Simulation summary

compound & symmetry & case & theory & remark & result \\
\hline
Fe2CuAl3 & P4/mmm & (110) surface, 4.1 Å film & HSE & doubtful & work function 4.40 eV \\
In6P4AsSb & C2 & neutral P vacancy (site 2 of 4), 36-atom cell & r²SCAN & - & mean outward shift of the defect site's first shell of neighbours -0.216 Å; largest shift of a host atom 0.458 Å \\